Computed values

Formula  Case  Method  Remark  Mean cation Bader charge in cation plane 7 [e]  Mean cation Bader charge in cation plane 8 [e]
RuAl(110)/Pca2_1-Hf0.5Zr0.5O2(001)/RuAl(110) heterostructure under short-circuit boundary conditions  8 cation planes thick, ordered alloy, CsCl-type RuAl strained to fit the film, abrupt single-domain model, polarization counted from cubic fluorite, with 1/2 N added for each outermost cation at its top interface, polarized away from the top interface, planes counted from the interface that the polarization points away from  r2SCAN+rVV10  not checked against measurements  2.66  2.34
shorted FeCAP made of (001)-oriented Pca21 Hf0.5Zr0.5O2 and (111)-oriented, titanium-terminated TiN electrodes  8 cation planes thick, ordered alloy, rock-salt TiN strained to fit the film, abrupt single-domain model, polarization counted from cubic fluorite, polarized from bottom to top, with one added H atom between cation planes 1 and 2 from the bottom, one per 79 Å², neutral cell, planes counted from the interface that the polarization points away from  r2SCAN+rVV10  not checked against measurements; the defect may be spread over several sites; the film became distorted at an interface  2.54  1.96